{"compound": "CsH₄PdRb", "space_group": "P4̄n2", "method": "hybrid DFT (HSE06)", "me* [m_0]": 1.04}